DFT results

* amorphous InGaZnO4 generated with a cooling rate of 270 K/ps, Zn atom (bonded to 4 O; 3.58 Å from the defect) at an O vacancy (charge +2; the missing O was bonded to 2 In and 2 Zn; nearest metals In at 2.4 Å, Zn at 2.4 Å, In at 2.4 Å, Zn at 2.5 Å and Zn at 3.2 Å): HSE06 on r2SCAN geometries (remark: such values missed their lab check; a learned potential made the glass; the sign means little, as η is near 1) ⁶⁷Zn NMR quadrupolar coupling parameter C_Q -23.8 MHz
* amorphous SiO2 with 4.1 OH per 100 Å² of surface, reaction O-[C4H12NSi]* + Ru(EtCp)(dmpd) → O-Ru(EtCp)* + [C4H12NSi]dmpd (Ru(EtCp)(dmpd) = (2,4-dimethylpentadienyl)(ethylcyclopentadienyl)ruthenium) at a full inhibitor layer of bis(dimethylamino)dimethylsilane (bound by SiMe2(NMe2)2 + H* → SiC4H12N* + C2H7N; 2.1 per nm²), less one molecule per cell,, 1.45 nm² periodic slab, gas held at 10 Pa: transition-state theory on ωB97M-V//r2SCAN+rVV10 (remark: not checked against measurements; from a constrained structure, not a true saddle; one patch of a glass that a learned potential made; the reference layer relaxed to a lower form; the slab has a lower form; with estimated vibrations) log k (base 10, k in s⁻¹) for the surface reaction from the adsorbed state at 250 °C -22.7